DFT results

Q: What does RPBE give for P_Ni at the coincidence interface of Pnma NiSi(010) and WC-type TaN(0001) terminated by Ta (areal solute density 1/1.42 nm⁻², commensurate 5:19 surface cells, θ = 7.4°, ε(TaN) = 3.5%, -3%) (remark: not checked against measurements; an idealized interface, with no sites tried inside the TaN)?
A: The segregation energy from a substitutional site in bulk NiSi (negative if bound) (most stable site) is -2.30 eV.

Q: What does PBEsol give for P substitution for Ni at the (111) TB in MnP-type NiSi (solute coverage of one atom per 1.14 nm²) (remark: not checked against measurements)?
A: The segregation energy from a substitutional site in bulk NiSi (negative if bound) (most stable site) is -1.35 eV.